Simulation summary

Crystal & Space group & Case & Functional & Remark & Harmonic mean of the directional hole effective masses [m_e] \\
\hline
InF3 & R-3c & - & GLLB-SC & doubtful & 2.838 \\
Mg2SiO4 & Fd-3m & +2.4% uniaxial strain along [001], other dimensions held & WC & doubtful & 3.617 \\
rhombohedral NbKO3 & - & - & PBE & doubtful & 1.624 \\
monoclinic AlLa2Cu3O6 & C2/m & - & PBE+U & - & 2.541 \\
TiSiC2 & R3m & - & GLLB-SC & doubtful & 1.401 \\
marcasite FeS2 & Pnnm & - & PBEsol & - & 0.762 \\
orthorhombic BAlN2 & Pmc2_1 & - & r²SCAN+D3(BJ) & doubtful & 0.893 \\
cubic CaF2 & Fm-3m & - & LDA & - & 1.805 \\